Calculations on AlB7N8 (Cm) (at 1 GPa) with vdW-DF-C09 yield an electron effective mass of 1.79 electron masses. Calculations on ZrPtS$_4$ (P2/c) with r2SCAN+D3(BJ)-ATM yield an electron effective mass of 1.05 electron masses.